Computed values

PBE run on AuAg8In2Sb (Amm2), +0.8% biaxial strain in the (001) plane finished: electronic DOS in a window of about ±0.4 eV centered on the Fermi energy = 0.312 states/eV per atom, total energy per atom referenced to zero strain = 0.609 meV atom⁻¹, mean in-plane stress σ∥ (positive = tensile) = 0.636 GPa
PBEsol run on LiNbO3-type lithium metatantalate, +1.5% (0001) biaxial strain finished: length of lattice vector a = 5.221 Å, lattice parameter c = 13.65 Å, ρ_calc = 7.289 g cm⁻³, average nearest-neighbor distance = 1.959 Å, shortest Ta–X distance (X in the first shell) = 1.928 Å, maximum first-shell Ta–neighbour separation r_max = 2.059 Å [expt.: unstrained LiTaO3 (R3c): a = 5.154, c = 13.783 Å (single crystal), density = 7450 kg/m³ (single crystal, trigonal 3m)]
rev-vdW-DF2 run on theophrastite (H₂NiO₂), +0.75% (0001) biaxial strain finished: lowest zone-centre optic mode frequency (negative when imaginary) = 311.6 cm^-1
PBE run on ordered Cd₀.₅Zn₀.₅S (R-3m), fixed CdZnSe₂ cell finished: average nearest-neighbor distance = 2.744 Å, ⟨dNN⟩ (S site, 6-fold coordination) = 2.781 Å
MACE-MPA-0 (machine-learned potential) run on AgCs₂CuO₂ (C2/m) (remark: without LO-TO splitting) finished: highest optical phonon frequency at Γ = 572 cm^-1
PBE run on ordered Zr₀.₁₂₅Ti₀.₈₇₅Si (Pmmm) finished: electronic DOS in a window of about ±0.4 eV centered on the Fermi energy = 0.566 states/eV per atom
PBEsol run on ordered Co₂Si₀.₂₅Ge₀.₇₅ (Imm2), at 16 gigapascals finished: length of lattice vector a = 3.854 Å, b lattice parameter = 9.587 Å, lattice parameter c = 6.674 Å, ρ_calc = 9.663 g cm⁻³, average nearest-neighbor distance = 2.272 Å, shortest Ge–X distance (X in the first shell) = 2.225 Å
MACE-MPA-0 (machine-learned potential) run on BaCrSb2 (I4/mmm), +2.4% uniaxial strain along [100], other dimensions held finished: total energy per atom referenced to zero strain = 3.385 meV atom⁻¹, uniaxial stress (tension positive) = 1.421 GPa